First-principles data

TiAlN2 (space group I41/amd, No. 141), Ir_i, an ordered alloy by optB86b-vdW on r²SCAN geometries (remark: not checked against measurements) → solution energy (against bulk Ir) 9.16 eV